Calculations on a (112)-oriented CrCeN₂ surface (Pnma) with r2SCAN yield a surface energy γ of 1.51 J/m2.

Calculations on a (010)-oriented C₄N₄S₃ surface (Pbcn) with r2SCAN+rVV10 yield a surface energy γ of 0.19 J/m2.

Calculations on a (101̄4)-oriented Cr₂Ta₂C₃ surface (R3̄m) with r2SCAN yield a surface energy γ of 2.15 J/m2.

With r2SCAN, we obtain for a (101̄0)-oriented Sn₂Rh₃Ba surface (P6/mmm) (another cut of the same face) a surface energy γ of 1.33 J/m2.